With OFR2, we obtain for a neutral Au vacancy in Ta4AuC2P (P-6m2) (32-atom cell) a mean density of states in a window of roughly ±0.4 eV centred on E$_F$ of 0.400 states/eV per atom.
With rev-vdW-DF2, we obtain for a (001) slab of AlTa$_2$ (I4$_1$/amd) (6.5 Å thick layer) a WF of 4.69 eV.